Calculated properties

Compound  Space group  System  Theory  Remark  Result
Ge(110):H (one H per top Ge atom) after 2.2 nm⁻² of the H is displaced by Br  -  reaction H(surface) + 1/2 Br2(g) → Br(surface) + 1/2 H2(g), 1.36 nm^2 surface supercell  RPBE//r²SCAN+rVV10  r2SCAN+rVV10 missed its lab check on metals  mean energy of reaction for building up this coverage from zero -1.09 eV
wurtzite AlN  #186  aluminum vacancy defect paired with germanium on the aluminum site, charge 0, spin 1, about C1 symmetry, nucleus: Al with 4 N at 1.87 to 1.90 Å, 3.17 Å from the atom with the most spin  PBEsol on HSE06 geometries  -  ²⁷Al CQ 3.99 MHz; ∫(ρ↑ − ρ↓) dV over the atom's Voronoi cell 0.002 electrons
a layer of atomic O on the Pd(111) surface  -  10.1 O atoms/nm²  r²SCAN+rVV10 on rescaled rev-vdW-DF2 geometries  the same calculation in rev-vdW-DF2 missed its lab check on pure metals  mean E_ads per O from H2O(g) with release of H2(g), negative for exothermic adsorption 1.51 eV
a-Al2O3 surface at a coverage of 7.2 OH/nm²  -  band of the Al-O stretch of OH bonded to Al (one mode per cell) at the reacting site after the step O-H* + HfCl4 → O-HfCl3* + HCl, supercell cross-section 1.1 nm²  rev-vdW-DF2  one small patch, and a learned potential made the glass; other bonds also changed, which the equation doesn't show; the product may have lower forms  avg. bond length (stretching bonds) 1.706 angstrom
amorphous oxide with a metal composition of In:Ga:Zn = 3:1:1  -  In atom (with a share of the trapped electrons; neighbours O at 2.14, 2.18, 2.22 and 2.23 Å; nearest metal Ga at 2.60 Å; 2.26 Å from the defect) at an O vacancy holding one H (charge -1; as H on metal; the missing O was bonded to 3 In and 1 Zn; nearest metals In at 2.0 Å, Zn at 2.2 Å, In at 2.3 Å, In at 2.3 Å and Ga at 3.0 Å)  r²SCAN ΔSCF  not checked against measurements; a learned potential made the glass; it may ionize in a larger cell; metals trap two of the electrons, and in HSE06 such forms are almost never as stable as charge +1; includes a lasting rearrangement of the glass; without the cell's charged background, about 0.2 eV higher per unit of positive charge  In 3d binding energy relative to the average for indium in the defect-free film -0.66 eV
reactant-side complex (gas-phase ligand exchange, TaH2Br3 + BH3 → TaH3Br2 + BH2Br)  -  spin singlet  r²SCAN-D4//ωB97X-D3(BJ)  not checked against measurements  enthalpy relative to the separated reactants at 298 K -172.1 kJ mol⁻¹
ordered Hf0.5Zr0.5O2  #7  hydrogen interstitial paired with scandium on the hafnium site, total magnetization (μB): 1 for q = +1, 0 for q = 0, metastable minimum for q = +1  r²SCAN  one charge would lose its carrier to a band; the host also self-traps holes; from an extrapolated curve; such barriers missed their lab check, and real ones can be far lower  classical activation energy for hole capture at charge 0, from the CC diagram 0.27 eV; Marcus barrier for hole capture in charge state 0 0.29 eV
β-Ga2O3  -  silver on the gallium site, charge -1, spin 1/2, on the Ga site with 6 O at a mean 2.00 Å, about C1 symmetry, nucleus: O with 3 Ga at 1.85 to 2.07 Å and 1 Ag at 2.14 Å, 2.14 Å from the atom with the most spin  HSE06  -  integrated p spin density inside the atomic PAW sphere 0.108 electrons
CO on β-Si3N4(0001) terminated by 6.0 Si-H plus 6.0 NH per nm²  -  molecular adsorbate, areal density 0.67 nm⁻²  r²SCAN+rVV10  not checked against measurements  energy of adsorption, negative when adsorption is favorable -0.14 eV
Mo on Si's site near the interface of amorphous SiO2 on monolayer MoS2  -  6.9 Å into the amorphous SiO2 from interface 2, at a site bonded to 4 O  r²SCAN+rVV10  one site in one model; shallow levels aren't counted  equilibrium charge state at EF = E_VBM of monolayer MoS2 1 e; thermodynamically stable charge state q at EF = Ec of monolayer MoS2 0.00 e
clean (111) facet of bixbyite-structured In2O3  -  surface In atom (bonded to 5 O, and to N of the adsorbate; 1.2 Å below the adsorbate-free surface's top heavy atom) beside intact adsorbed SiMe3(NMe2), θ = 0.56 nm⁻²  r²SCAN+rVV10  -  minimum In–O bond length 2.13 angstrom; largest bonded In–O distance 2.23 angstrom; surface–adsorbate In–N bond length 2.44 angstrom
interstitial H near the interfaces of the Hf0.5Zr0.5O2/SiO2 stack on Si(001)  -  1.7 Å on the SiO2 side of interface 2, the first interface of SiO2 with Hf0.5Zr0.5O2, bonds to 1 O (q = +1), to 2 Hf (q = -1)  TASK  one site in one model; one charge is only metastable; the same calculation in HSE06 missed its lab check  trap energy ET − EV for the +1/0 transition, referenced to the Si valence band 2.73 eV